Computed values

Compound, Symmetry, Case, Theory, Remark, Result
PdGaSn, F-43m, -, PBEsol, -, calculated band gap 0.0 eV
TiMn2S6, P-3m1, -, rVV10, -, mean atomic volume 19 Å³ per atom
WZr3Se4Te4, P3m1, at the lattice parameters of WMo3Se4Te4, rVV10, -, calculated band gap 0.0 eV
CsInRuH6, P312, -, r2SCAN, without LO-TO splitting, ω_max(Γ) 1939 cm⁻¹
YMoN3, Ama2, (010)-plane biaxial strain: +1.5%, r2SCAN, -, static k value 28
YScAg3, Cmcm, -, r2SCAN+D3(BJ)-ATM+SOC, -, heat of formation -0.3 eV/atom
Mg2NF, R-3m, -, HSE06, -, "calculated direct gap E_g,dir 2.043 eV"
Li5AgCu4, Cmmm, -, r2SCAN, -, mean density of states in a window of roughly ±0.4 eV centred on E_F 0.301 states/eV per atom; Γ-point frequency of the computational cell's topmost phonon branch 446.4 cm⁻¹